Computed values

Within PET-MAD (a learned potential), O* on Hf_ML/Ir/Hf(0001) is found to have an Ead of O at 1/4 ML coverage of -7.89 eV, a differential O adsorption energy from 1/4 to 1/2 ML of -7.10 eV, an O adsorption energy (θ = 1/2 → 1 ML) of -6.88 eV and a ν(O–surface) at 1/4 ML coverage of 444 1/cm.
Within HSE06, the Se jump along the O-Si⁴⁺-O unit at site 21, with Si-O-Si bond angles of 150° and 141°, in model B of the SiO2/Si(001) interface is found to have a defect formation energy relative to the atom in c-Si of 2.20 eV, a total-energy change for the migration step of -0.993 eV and an energy barrier for the hop of 0.416 eV.